{"compound": "B-Nb2O5", "space_group": "C2/c", "system": "substitutional Ba impurity at the Nb site (Ba_Nb), growth conditions chosen to minimise the dopant's formation energy, chemical potentials of -6.75 eV (Ba) and -7.36 eV (Nb) referenced to the elements", "method": "r2SCAN with HSE06 band edges", "remark": "not converged with the cell's size; not checked against measurements", "charge-state -3 formation energy (E_F at the VB maximum) [eV]": 11.86, "formation energy (E_F = E_g/2) [eV]": 5.65}
{"compound": "triclinic ordered GeSe0.75S0.25", "space_group": "P-1", "system": "substitutional Ti impurity at the Ge site (Ti_Ge), an ordered alloy, on the 2i site with 1 S + 2 Se neighbours at a mean 2.53 Å, with chemical potentials relative to the elements of 0 eV for Ti and 0 eV for Ge", "method": "r2SCAN+rVV10 with HSE06 band edges", "remark": "the defect may not keep this charge in a larger cell; not checked against measurements", "charge-state -2 formation energy (E_F at the VB maximum) [eV]": 1.42}
{"compound": "cubic ordered Ga0.75Al0.25P", "space_group": "P-43m", "system": "substitutional Cu impurity at the Al site (Cu_Al), alloy with ordered site occupancies, growth conditions best suited to forming the defect, μ_Cu − μ_Cu(elemental) = -0.08 eV, μ_Al − μ_Al(elemental) = -1.28 eV", "method": "r2SCAN with HSE06 band edges + a polaron self-interaction correction", "remark": "not checked against measurements", "charge-state -1 formation energy (E_F at the VB maximum) [eV]": 2.13}
{"compound": "ordered Hf0.5Zr0.5O2", "space_group": "P-1", "system": "substitutional Sr impurity at the Hf site (Sr_Hf), alloy with ordered site occupancies, growth conditions best suited to forming the defect, μ_Sr − μ_Sr(elemental) = -5.72 eV, μ_Hf − μ_Hf(elemental) = -9.21 eV", "method": "r2SCAN with HSE06 band edges + a polaron self-interaction correction", "remark": "not checked against measurements", "charge-state -1 formation energy (E_F at the VB maximum) [eV]": 5.45}
{"compound": "B-Ta2O5", "system": "substitutional B impurity at the O site (B_O), site 8f, 2 × Ta, mean distance 1.92 Å, growth optimized for incorporation, Δμ(B) = -0.82 eV, Δμ(O) = -3.95 eV vs. elemental references", "method": "r2SCAN with HSE06 band edges", "remark": "an unsure finite-size correction; not checked against measurements", "charge-state +5 formation energy (E_F at the VB maximum) [eV]": -14.47, "formation energy (E_F = E_g/2) [eV]": -2.62}
{"compound": "tetragonal ordered Ga0.5Al0.5Sb", "space_group": "P-4m2", "system": "substitutional Sn impurity at the Ga site (Sn_Ga), alloy with ordered site occupancies, growth conditions best suited to forming the defect, μ_Sn − μ_Sn(elemental) = -0.01 eV, μ_Ga − μ_Ga(elemental) = -0.41 eV", "method": "r2SCAN+rVV10 with HSE06 band edges + a hydrogenic model with r2SCAN's band mass", "remark": "not converged with the cell's size; not checked against measurements", "charge-state 0 formation energy (E_F at the VB maximum) [eV]": 0.80}
{"compound": "B1 PbS", "system": "Si interstitial defect (Si_i), growth conditions chosen to minimise the dopant's formation energy, Si chemical potential 0 eV referenced to the element", "method": "r2SCAN+rVV10 with HSE06 band edges", "remark": "a lower state may be missing; not checked against measurements", "charge-state +4 formation energy (E_F at the VB maximum) [eV]": -0.30, "charge-state +2 formation energy (E_F at the VB maximum) [eV]": 0.82, "formation energy (E_F = E_g/2) [eV]": 1.31}
{"compound": "monoclinic As2Te3", "system": "substitutional Bi impurity at the As site (Bi_As), Wyckoff 4i, first shell of 3 Te, mean neighbour distance 2.67 Å, at the chemical-potential limit most favourable to the defect (Bi: -0.66 eV, As: 0 eV, zero = pure element)", "method": "r2SCAN+rVV10 with HSE06 band edges", "remark": "not checked against measurements", "charge-state 0 formation energy (E_F at the VB maximum) [eV]": 0.14, "formation energy (E_F = E_g/2) [eV]": 0.14}
{"compound": "cubic ordered AlSb0.75As0.25", "space_group": "P-43m", "system": "substitutional Er impurity at the Al site (Er_Al), alloy with ordered site occupancies, growth conditions best suited to forming the defect, μ_Er − μ_Er(elemental) = -2.35 eV, μ_Al − μ_Al(elemental) = 0 eV", "method": "r2SCAN+rVV10 with HSE06 band edges", "remark": "the defect may not keep this charge in a larger cell; the guest's 4f shell is frozen; not checked against measurements", "charge-state -1 formation energy (E_F at the VB maximum) [eV]": 3.98}
{"compound": "ferroelectric TaLiO3", "space_group": "R3c", "system": "substitutional Ag impurity at the Ta site (Ag_Ta), growth conditions chosen to minimise the dopant's formation energy, chemical potentials of 0 eV (Ag) and -8.51 eV (Ta) referenced to the elements", "method": "r2SCAN with HSE06 band edges", "remark": "not checked against measurements", "charge-state -2 formation energy (E_F at the VB maximum) [eV]": 9.01, "charge-state -3 formation energy (E_F at the VB maximum) [eV]": 11.79, "charge-state -4 formation energy (E_F at the VB maximum) [eV]": 15.25, "formation energy (E_F = E_g/2) [eV]": 3.57}
{"compound": "cubic Sc2O3", "space_group": "Ia-3", "system": "Ar interstitial defect (Ar_i), chemical potentials referenced to the elemental phases", "method": "hybrid DFT (HSE06)", "remark": "a lower state may be missing; the guest may have taken a host atom's site; not checked against measurements", "charge-state +2 formation energy (E_F at the VB maximum) [eV]": 3.04}
{"compound": "cubic Y2O3", "space_group": "Ia-3", "system": "substitutional Ru impurity at the Y site (Ru_Y), Wyckoff site 8a, coordination number 6 with O ligands, mean distance 2.28 Å, optimal growth conditions for this dopant, elemental-referenced chemical potentials 0 eV (Ru) and -6.74 eV (Y)", "method": "r2SCAN with HSE06 band edges", "remark": "the defect may not keep this charge in a larger cell; an unsure finite-size correction; not checked against measurements", "charge-state +5 formation energy (E_F at the VB maximum) [eV]": -3.46, "charge-state -5 formation energy (E_F at the VB maximum) [eV]": 27.27}
{"compound": "ferroelectric NbLiO3", "system": "F interstitial defect (F_i), growth conditions chosen to minimise the dopant's formation energy, F chemical potential -3.11 eV referenced to the element", "method": "r2SCAN with HSE06 band edges", "remark": "a lower state may be missing; not checked against measurements", "charge-state +4 formation energy (E_F at the VB maximum) [eV]": -3.31, "charge-state 0 formation energy (E_F at the VB maximum) [eV]": 3.63, "charge-state -1 formation energy (E_F at the VB maximum) [eV]": 5.27, "formation energy (E_F = E_g/2) [eV]": 2.76}
{"compound": "tetragonal ordered Mg0.5Zn0.5Se", "space_group": "P-4m2", "system": "substitutional Er impurity at the Mg site (Er_Mg), ordered alloy, μ(Er) = 0 eV, μ(Mg) = 0 eV, with μ = 0 for each pure element", "method": "r2SCAN+rVV10 with HSE06 band edges", "remark": "the guest's 4f shell is frozen; not checked against measurements", "charge-state +1 formation energy (E_F at the VB maximum) [eV]": -2.33, "charge-state -1 formation energy (E_F at the VB maximum) [eV]": 3.78, "formation energy (E_F = E_g/2) [eV]": -0.86}
{"compound": "zinc-blende AlP", "space_group": "F-43m", "system": "Li interstitial defect (Li_i), growth conditions chosen to minimise the dopant's formation energy, Li chemical potential -0.73 eV referenced to the element", "method": "r2SCAN with HSE06 band edges", "remark": "a lower state may be missing; not checked against measurements", "charge-state +1 formation energy (E_F at the VB maximum) [eV]": -1.05, "formation energy (E_F = E_g/2) [eV]": 0.09}
{"compound": "luzonite Ga3AlAs4", "space_group": "P-43m", "system": "interstitial Cr, an ordered alloy, in the growth that favours it most, with chemical potentials relative to the elements of -0.07 eV for Cr", "method": "r2SCAN with HSE06 band edges", "remark": "a lower state may be missing; not checked against measurements", "charge-state +2 formation energy (E_F at the VB maximum) [eV]": 1.16, "charge-state +1 formation energy (E_F at the VB maximum) [eV]": 1.14, "formation energy (E_F = E_g/2) [eV]": 1.98}
{"compound": "cubic ordered Ga0.875Al0.125As", "space_group": "F-43m", "system": "substitutional Sr impurity at the Al site (Sr_Al), alloy with ordered site occupancies, growth conditions best suited to forming the defect, μ_Sr − μ_Sr(elemental) = -2.57 eV, μ_Al − μ_Al(elemental) = -1.14 eV", "method": "r2SCAN with HSE06 band edges", "remark": "not converged with the cell's size; the defect may not keep this charge in a larger cell; not checked against measurements", "charge-state +1 formation energy (E_F at the VB maximum) [eV]": 3.34}
{"compound": "alpha-Si3N4", "system": "substitutional Gd impurity at the Si site (Gd_Si), substituting at Wyckoff site 6c with 4 N around it at a mean 1.74 Å, best-case growth environment for doping, Gd at -3.14 eV and Si at -1.6 eV versus their elemental reservoirs", "method": "r2SCAN with HSE06 band edges", "remark": "not converged with the cell's size; the guest's 4f shell is frozen; not checked against measurements", "charge-state -2 formation energy (E_F at the VB maximum) [eV]": 13.16}
{"compound": "zircon (ZrSiO4)", "system": "substitutional Sc impurity at the Si site (Sc_Si), growth conditions chosen to minimise the dopant's formation energy, chemical potentials of -8.01 eV (Sc) and -7.11 eV (Si) referenced to the elements", "method": "r2SCAN with HSE06 band edges", "remark": "not converged with the cell's size; not checked against measurements", "charge-state +2 formation energy (E_F at the VB maximum) [eV]": 1.72, "charge-state -1 formation energy (E_F at the VB maximum) [eV]": 5.32, "formation energy (E_F = E_g/2) [eV]": 2.09}
{"compound": "cubic ordered In0.25Al0.75As", "space_group": "P-43m", "system": "substitutional Bi impurity at the In site (Bi_In), alloy with ordered site occupancies, growth conditions best suited to forming the defect, μ_Bi − μ_Bi(elemental) = -0.05 eV, μ_In − μ_In(elemental) = -0.78 eV", "method": "r2SCAN with HSE06 band edges", "remark": "not checked against measurements", "charge-state +2 formation energy (E_F at the VB maximum) [eV]": -0.05, "charge-state +1 formation energy (E_F at the VB maximum) [eV]": 0.43, "charge-state 0 formation energy (E_F at the VB maximum) [eV]": 1.44, "charge-state -1 formation energy (E_F at the VB maximum) [eV]": 3.75, "charge-state -2 formation energy (E_F at the VB maximum) [eV]": 6.17, "formation energy (E_F = E_g/2) [eV]": 1.44}
{"compound": "BiSbTe3", "space_group": "P2/m", "system": "Rh on Bi's site, an ordered alloy, in the growth that favours it most, with chemical potentials relative to the elements of -1.4 eV for Rh and -0.61 eV for Bi", "method": "r2SCAN+rVV10 with HSE06 band edges", "remark": "an unsure finite-size correction; not checked against measurements", "charge-state 0 formation energy (E_F at the VB maximum) [eV]": 1.06, "formation energy (E_F = E_g/2) [eV]": 1.06}
{"compound": "Aurivillius-phase Ta2Bi2SrO9", "space_group": "Cmc21", "system": "K interstitial defect (K_i), growth conditions chosen to minimise the dopant's formation energy, K chemical potential -1.97 eV referenced to the element", "method": "r2SCAN with HSE06 band edges + a hydrogenic model with r2SCAN's band mass", "remark": "a lower state may be missing; not checked against measurements", "charge-state 0 formation energy (E_F at the VB maximum) [eV]": 4.25}
{"compound": "monoclinic ordered Sc0.125Al0.875N", "space_group": "Cm", "system": "Si interstitial defect (Si_i), chemically ordered alloy, elemental reservoirs (Δμ_i = 0 for all species)", "method": "hybrid DFT (HSE06)", "remark": "a lower state may be missing; not converged with the cell's size; not checked against measurements", "charge-state -1 formation energy (E_F at the VB maximum) [eV]": 11.25, "charge-state -2 formation energy (E_F at the VB maximum) [eV]": 15.45}
{"compound": "wurtzite GaN", "space_group": "P63mc", "system": "Ta interstitial defect (Ta_i), growth conditions chosen to minimise the dopant's formation energy, Ta chemical potential -1.4 eV referenced to the element", "method": "r2SCAN with HSE06 band edges", "remark": "a lower state may be missing; not checked against measurements", "charge-state -1 formation energy (E_F at the VB maximum) [eV]": 14.62}
{"compound": "t-ZrO2", "system": "substitutional Gd impurity at the Zr site (Gd_Zr), chemical potentials referenced to the elemental phases", "method": "hybrid DFT (HSE06)", "remark": "a hybrid suits this metal reservoir poorly; the guest's 4f shell is frozen; not checked against measurements", "charge-state +1 formation energy (E_F at the VB maximum) [eV]": 0.85}
{"compound": "rhombohedral AlLaO3", "space_group": "R-3c", "system": "substitutional Fe impurity at the Al site (Fe_Al), growth conditions chosen to minimise the dopant's formation energy, chemical potentials of 0 eV (Fe) and -4.11 eV (Al) referenced to the elements", "method": "r2SCAN with HSE06 band edges", "remark": "not checked against measurements", "charge-state +2 formation energy (E_F at the VB maximum) [eV]": -2.62, "charge-state +1 formation energy (E_F at the VB maximum) [eV]": -1.20, "charge-state 0 formation energy (E_F at the VB maximum) [eV]": 0.44, "charge-state -1 formation energy (E_F at the VB maximum) [eV]": 4.33, "formation energy (E_F = E_g/2) [eV]": 0.44}
{"compound": "monoclinic As2Se3", "space_group": "P21/c", "system": "W on As's site, on the 4e site with 3 Se neighbours at a mean 2.43 Å, in the growth that favours it most, with chemical potentials relative to the elements of -1.38 eV for W and 0 eV for As", "method": "r2SCAN+rVV10 with HSE06 band edges", "remark": "a lower state may be missing; not checked against measurements", "charge-state +3 formation energy (E_F at the VB maximum) [eV]": 1.81, "charge-state +2 formation energy (E_F at the VB maximum) [eV]": 1.90, "charge-state +1 formation energy (E_F at the VB maximum) [eV]": 2.55, "charge-state 0 formation energy (E_F at the VB maximum) [eV]": 3.15, "charge-state -1 formation energy (E_F at the VB maximum) [eV]": 4.53, "charge-state -2 formation energy (E_F at the VB maximum) [eV]": 6.61}
{"compound": "rhombohedral Bi2Se3", "space_group": "R-3m", "system": "As on Se's site, on the 6c site with 3 Bi neighbours at a mean 2.85 Å, with the pure elements as reservoirs", "method": "hybrid DFT (HSE06)", "remark": "an unsure finite-size correction; not checked against measurements", "charge-state +5 formation energy (E_F at the VB maximum) [eV]": 0.17}
{"compound": "tetragonal ordered In0.5Al0.5P", "space_group": "P-4m2", "system": "substitutional Sb impurity at the P site (Sb_P), growth conditions chosen to minimise the dopant's formation energy, chemical potentials of 0 eV (Sb) and -0.26 eV (P) referenced to the elements", "method": "r2SCAN with HSE06 band edges", "remark": "not checked against measurements", "charge-state 0 formation energy (E_F at the VB maximum) [eV]": 0.81, "formation energy (E_F = E_g/2) [eV]": 0.81}
{"compound": "tetragonal TiPbO3", "space_group": "P4mm", "system": "substitutional Sr impurity at the Ti site (Sr_Ti), growth conditions chosen to minimise the dopant's formation energy, chemical potentials of -5.91 eV (Sr) and -8.05 eV (Ti) referenced to the elements", "method": "r2SCAN with HSE06 band edges", "remark": "not converged with the cell's size; not checked against measurements", "charge-state -2 formation energy (E_F at the VB maximum) [eV]": 4.43, "formation energy (E_F = E_g/2) [eV]": 1.38}
{"compound": "orthorhombic Si2CN4", "space_group": "Aea2", "system": "substitutional Cr impurity at the C site (Cr_C), chemical potentials referenced to the elemental phases", "method": "hybrid DFT (HSE06)", "remark": "a hybrid suits this metal reservoir poorly; not checked against measurements", "charge-state -2 formation energy (E_F at the VB maximum) [eV]": 10.53, "charge-state -4 formation energy (E_F at the VB maximum) [eV]": 21.86}
{"compound": "wurtzite CdS", "space_group": "P63mc", "system": "Si interstitial defect (Si_i), growth conditions chosen to minimise the dopant's formation energy, Si chemical potential 0 eV referenced to the element", "method": "r2SCAN+rVV10 with HSE06 band edges", "remark": "a lower state may be missing; not checked against measurements", "charge-state -1 formation energy (E_F at the VB maximum) [eV]": 5.71, "charge-state -2 formation energy (E_F at the VB maximum) [eV]": 8.30}